HSE06 gives Ca<sub>2</sub>Al<sub>3</sub>Ga<sub>5</sub> (Amm2, #38) (remark: doubtful: it includes the strain energy of another functional's geometry) a formation enthalpy of -0.31 eV atom⁻¹.
r2SCAN predicts that FeIn<sub>2</sub> (Fddd, #70) (remark: not the ground state; doubtful: it includes the strain energy of another functional's geometry) has a formation enthalpy of 0.36 eV atom⁻¹.
OFR2 predicts that TaCo<sub>2</sub> (Fd-3m, #227) (in the ferromagnetic phase) has a formation enthalpy of -0.22 eV atom⁻¹.
PET-MAD-S 1.6 (machine-learned potential) predicts that tantalum phosphide (Cmcm, #63) has a formation enthalpy of -0.64 eV atom⁻¹.
PET-OMat-S (machine-learned potential) predicts that Nb<sub>3</sub>Mo<sub>2</sub>Cu (P4/mmm, #123) has a formation enthalpy of -0.01 eV atom⁻¹.
LAK gives Ti<sub>4</sub>NiGaN<sub>2</sub> (P-6m2, #187) (remark: doubtful: it includes the strain energy of another functional's geometry) a formation enthalpy of -1.09 eV atom⁻¹.
PET-OMat-S (machine-learned potential) predicts that Zr<sub>5</sub>Mo<sub>2</sub> (I4/mmm, #139) has a formation enthalpy of 0.01 eV atom⁻¹.
r2SCAN predicts that Ti3RuZn2 (P4/mmm) has a formation enthalpy of -0.43 eV atom⁻¹.
MACE-MPA-0 (machine-learned potential) predicts that In<sub>3</sub>Al<sub>5</sub>PAs<sub>7</sub> (Pm, #6) has a formation enthalpy of -0.39 eV atom⁻¹.
r2SCAN predicts that Ga5N3As2 (I4/mmm) has a formation enthalpy of 0.28 eV atom⁻¹.
r2SCAN predicts that FeCuGe (Cmcm, #63) has a formation enthalpy of 0.13 eV atom⁻¹.
HSE06 gives Zr<sub>4</sub>ZnCdS (P-1, #2) a formation enthalpy of -0.60 eV atom⁻¹.